crystal; case; theory; remark; change in E_ads with respect to the pristine surface (positive = less strongly bound) [eV]
Mo(cyclo[CCHCHCHCHCH])(CO)3 adsorbed on Mo(110) precovered with 11.4 O per nm²; 1.75 nm² cell; RPBE//rev-vdW-DF2; "the same calculation in rev-vdW-DF2 missed its lab check on clean surfaces; an adsorbate's ring lies on the surface, and has nearly left its metal; the layer has a lower arrangement that the search missed"; 3.59
OH adsorbate on Ir(111) precovered with ethylcyclopentadienyl at an areal density of 1.2 nm⁻²; surface cell area 1.61 nm²; r²SCAN+rVV10//rev-vdW-DF2; "the same calculation in rev-vdW-DF2 missed its lab check on clean surfaces; the clean surface's cell may differ in width"; -0.03
H2O on Rh(111) in the presence of preadsorbed Cp (1.9 × 10¹⁴ cm⁻²); surface cell area 1.57 nm²; RPBE//rev-vdW-DF2; "the same calculation in rev-vdW-DF2 missed its lab check on clean surfaces; the clean surface's cell may differ in width; it binds differently on the clean surface"; -0.03
RhCl3 on the Al/Rh-terminated (110) surface of RhAl at an initial Cl coverage of 5.9 atoms nm⁻²; surface cell area 1.01 nm²; r²SCAN+rVV10//rev-vdW-DF2; "the same calculation in rev-vdW-DF2 missed its lab check on clean surfaces; an adsorbed state may be short-lived; it may split as it lands"; 1.71
RuCl2(CO)3 on the (0001) surface of ruthenium precovered with 23.6 boron atoms per nm²; surface cell area 1.02 nm²; optB88-vdW//rev-vdW-DF2; "the same calculation in rev-vdW-DF2 missed its lab check on clean surfaces; the surface itself rearranges; an adsorbed state may be short-lived; it may split as it lands; the layer has a lower arrangement that the search missed; the search may have missed a lower arrangement of the layer"; 2.14
SiH3SiH2 adsorbed on Si-terminated CoSi2(111) precovered with 2.7 Me-amd per nm²; 1.49 nm² cell, Me-amd: N,N'-dimethylacetamidinate; optB88-vdW//rev-vdW-DF2; "the same calculation in rev-vdW-DF2 missed its lab check on clean surfaces; the layer rearranges into a higher form than its reference, and a lower one may exist; a bond is so stretched that an adsorbate may be little more than its pieces; the layer has a lower arrangement that the search missed; the clean surface was searched harder than the layer; the clean surface's cell may differ in width"; 0.35
AlH(CH3)2 on Al-terminated Al3Ta(110) with 8.6 preadsorbed CH3 per nm²; surface cell area 1.4 nm²; optB88-vdW//rev-vdW-DF2; "the same calculation in rev-vdW-DF2 missed its lab check on clean surfaces; an adsorbed state may be short-lived; the layer has a lower arrangement that the search missed; it binds differently on the clean surface"; 1.03
Sc(Me-amd)Cp2 adsorbed on Al/Sc-terminated Al3Sc(111) precovered with 3.4 C2H5 per nm²; 2.03 nm² cell, Me-amd: N,N'-dimethylacetamidinate; rev-vdW-DF2; "this method missed its lab check on clean surfaces; it binds differently on the clean surface"; 0.44
SiH3N(CH3)2 adsorbate on Ni/Si-terminated NiSi(111) with a preadsorbed dmap density of 1.9 nm⁻²; 1.54 nm² cell, dmap: 1-dimethylamino-2-propoxide; r²SCAN+rVV10//rev-vdW-DF2; "the same calculation in rev-vdW-DF2 missed its lab check on clean surfaces; an adsorbed state may be short-lived; it may split as it lands; the layer has a lower arrangement that the search missed; the clean surface's cell may differ in width; it binds differently on the clean surface"; 0.26
SiH4 on Si-terminated TaSi2(10-12) with 3.9 preadsorbed N(CH3)2 per nm²; surface cell area 1.53 nm²; r²SCAN+rVV10//rev-vdW-DF2; "the same calculation in rev-vdW-DF2 missed its lab check on clean surfaces; the layer rearranges into a higher form than its reference, and a lower one may exist; an adsorbed state may be short-lived"; 0.55
Al(CH3)2Cl adsorbed on Al-terminated θ-CuAl2(001) precovered with 1.1 iPr-amd per nm²; 1.83 nm² cell, iPr-amd: N,N'-diisopropylacetamidinate; r²SCAN+rVV10//rev-vdW-DF2; "the same calculation in rev-vdW-DF2 missed its lab check on clean surfaces; the clean surface's cell may differ in width"; -0.04
SiH3N(CH3)2 adsorbed on Si-terminated NbSi2(10-12) precovered with 9.1 Cl per nm²; 1.53 nm² cell; r²SCAN+rVV10//rev-vdW-DF2; "the same calculation in rev-vdW-DF2 missed its lab check on clean surfaces; the surface itself rearranges; an adsorbed state may be short-lived; it may split as it lands; the layer has a lower arrangement that the search missed; the search may have missed a lower arrangement of the layer; may include a further rebuilding of the surface; it binds differently on the clean surface"; 1.36
SiH3SiH2 adsorbed on Si-terminated IrSi(011) (axes b < a < c) with 7.6 Si per nm² adsorbed beforehand; surface cell area 1.57 nm²; r²SCAN+rVV10//rev-vdW-DF2; "the same calculation in rev-vdW-DF2 missed its lab check on clean surfaces; an adsorbate has partly split"; 1.40
Si2Cl6 adsorbed on Si-terminated Mo3Si(110) precovered with 3.0 N(CH3)2 per nm²; 1.35 nm² cell; r²SCAN+rVV10//rev-vdW-DF2; "the same calculation in rev-vdW-DF2 missed its lab check on clean surfaces; it binds differently on the clean surface"; 0.21
SiH3SiHSiH3 adsorbed on CsCl-type RuSi(110), Ru/Si termination, Cl precoverage 7.2 nm⁻²; surface cell area 0.97 nm²; r²SCAN+rVV10//rev-vdW-DF2; "the same calculation in rev-vdW-DF2 missed its lab check on clean surfaces; the surface itself rearranges; the layer rearranges into a higher form than its reference, and a lower one may exist; an adsorbate has partly split; an adsorbed state may be short-lived; a bond is so stretched that an adsorbate may be little more than its pieces; the clean surface was searched harder than the layer"; 1.75
SiHCl2 adsorbed on Si-terminated C54-TiSi2(111) precovered with 1.7 C6H6 per nm²; 1.82 nm² cell; r²SCAN+rVV10//rev-vdW-DF2; "the same calculation in rev-vdW-DF2 missed its lab check on clean surfaces; the clean surface's cell may differ in width"; -0.22
MoO2Br2 on N(CH3)2-precovered (4.0 nm⁻²) Si-terminated tetragonal MoSi2(112); surface cell area 1.24 nm²; optB88-vdW//rev-vdW-DF2; "the same calculation in rev-vdW-DF2 missed its lab check on clean surfaces; the surface itself rearranges; an adsorbed state may be short-lived"; 0.38
SiH2I2 coadsorbed with a pre-existing Cp adlayer (1.9 per nm²) on Co/Si-terminated CoSi(100); surface cell area 1.56 nm²; RPBE//rev-vdW-DF2; "the same calculation in rev-vdW-DF2 missed its lab check on clean surfaces; it may split as it lands; an adsorbate has partly split; an adsorbed state may be short-lived; the clean surface's cell may differ in width"; 0.16
SiH3Cl on the Si-terminated tetragonal WSi2(112) surface at an initial O coverage of 12.9 atoms/nm²; surface cell area 1.24 nm²; optB88-vdW//rev-vdW-DF2; "the same calculation in rev-vdW-DF2 missed its lab check on clean surfaces; the surface itself rearranges; it may split as it lands; may include a further rebuilding of the surface; it binds differently on the clean surface"; -0.20
SiCl4 on Si-terminated PtSi(011) (cell axes b < a < c) pre-covered with 10.1 Pt/nm²; surface cell area 1.58 nm²; r²SCAN+rVV10//rev-vdW-DF2; "the same calculation in rev-vdW-DF2 missed its lab check on clean surfaces; it binds differently on the clean surface"; -0.37
Al(N(CH3)2)3 adsorbed on Al-terminated RuAl(100) precovered with 6.2 CO per nm²; 1.61 nm² cell; r²SCAN+rVV10//rev-vdW-DF2; "the same calculation in rev-vdW-DF2 missed its lab check on clean surfaces; an adsorbed state may be short-lived; it binds differently on the clean surface"; 2.42
Al(CH3)3(ads) on (Al,Co)-terminated CoAl(110) with CH3(ads) already present at 6.6 nm⁻²; surface cell area 0.91 nm²; rev-vdW-DF2; "this method missed its lab check on clean surfaces; an adsorbed state may be short-lived; it may split as it lands; it binds differently on the clean surface"; 0.79
Al(CH3)2 on the Al/Ir-terminated (110) surface of IrAl at an initial Cl coverage of 7.8 atoms nm⁻²; surface cell area 1.02 nm²; r²SCAN+rVV10//rev-vdW-DF2; "the same calculation in rev-vdW-DF2 missed its lab check on clean surfaces; it binds differently on the clean surface"; 0.34